With r²SCAN, we obtain for NiAl (CsCl prototype), Σ5 (210)[001] symmetric tilt GB, Cl on Al site (segregation site: most open Al, boundary area per solute atom = 0.73 nm²) (remark: not checked against measurements) an energy of the segregated solute minus that of the solute on a substitutional site in bulk NiAl of -2.09 eV.